1. AgCuAl2Te4 [I-4]: DFT-r2SCAN strain ε of the best symmetry-retaining coincidence lattice with Si(001) 12.1 %, minimum matching area on Si(001) within 2% lattice mismatch 74 Å², misfit strain ε on Si(001) (optimal simple match with symmetry preserved) 12.07 %, misfit strain for the best simple lattice match to Si(001) 12.1 %
2. TlLaF4 [P4/mmm]: DFT-r2SCAN strain ε of the best symmetry-retaining coincidence lattice with Si(001) 6.0 %, minimum matching area on Si(001) within 2% lattice mismatch 133 Å², misfit strain ε on Si(001) (optimal simple match with symmetry preserved) 6.0 %, misfit strain for the best simple lattice match to Si(001) 6.0 %